Calculated properties

At the rVV10 level, ordered WS₁.₅Te₀.₅ [P1, triclinic] (remark: doubtful: it relaxed to a cell whose proportions differ from the given one's by over 8%) shows an atomic volume of 20.7 A^3/atom.
According to DFT-PBEsol, RbKZnO2 [I4mm] has a min. optical phonon freq. at Γ (imag. as negative) of 68.48 cm-1, an orientationally averaged electronic relative permittivity εr,∞ of 2.957, a mean phonon thermal conductivity κph at a temperature of 300 K of 1.605 W/(m K), a κL (⊥ c, 300 K) of 1.508 W/(m K), a c-axis phonon thermal conductivity κph at T = 300 K of 1.799 W/(m K) and a direction-averaged lattice contribution to the thermal conductivity at 300 K with every element isotopically pure of 1.610 W/(m K).
According to r2SCAN+rVV10, dicobalt carbide [Pnnm, orthorhombic] (+2.4% [100] uniaxial strain, lateral dimensions fixed) has an electronic DOS in a window of about ±0.2 eV centered on the Fermi energy of 0.956 states/eV per atom, an energy difference ΔE with respect to the unstrained lattice of 5.918 meV per atom and an applied uniaxial stress (σ > 0 for tension) of 8.815 GPa.
At the SCAN level, tau-manganese aluminum [P4/mmm, tetragonal] ((110) in-plane biaxial strain of -2.4%, no out-of-plane cell relaxation) shows a theoretical band-gap energy of 0.00 eV.
At the r2SCAN+D3(BJ)-ATM level, MoNbVP₃ [R3, rhombohedral] (-0.8% (0001) biaxial strain) shows an atomic volume of 14.3 A^3/atom.
According to SevenNet-l3i5 (machine-learned potential), HfTaV2C4 [Cmmm] (remark: without LO-TO splitting) has a highest optical phonon frequency at Γ of 783 cm-1.
At the PET-OMAD-S (machine-learned potential) level, Ag₅MgSr [I4̄m2, tetragonal] ([001] axis strained uniaxially by -1.5%) (remark: without LO-TO splitting) shows a highest optical phonon frequency at Γ of 289 cm-1.
At the MACE-MPA-0 (machine-learned potential) level, Ca3Ag2Ga [P4/mmm] (remark: without LO-TO splitting) shows a highest optical phonon frequency at Γ of 159 cm-1.
At the r2SCAN+rVV10 level, SrCuCrAs2 [F222] shows a magnetization M of 0.60 Bohr magnetons per atom.
At the DFT-r2SCAN level, SnLiCsF₆ [P312, trigonal] (at the lattice parameters of CsLiTiF₆) shows a min. optical phonon freq. at Γ (imag. as negative) of 53.84 cm-1, an orientationally averaged electronic relative permittivity εr,∞ of 1.995, a mean long-wavelength refractive index of 1.413 and a refractive index difference ne − no of 0.005.
According to DFT-PBEsol, Ti₄CP₂N [P3̄m1, trigonal] has an electronic DOS in a window of about ±0.2 eV centered on the Fermi energy of 0.459 states/eV per atom, a VRH shear modulus G of 125.4 GPa, a Hill-averaged Young's modulus of 312.7 GPa, a C11 of 310.2 GPa, a C12 of 130.2 GPa and a C13 of 150.0 GPa.
At the DFT-PBEsol level, Au₃SiF₇ [Cm, monoclinic] (remark: doubtful) shows a hole effective mass (harmonic mean over directions) of 1.462 mₑ.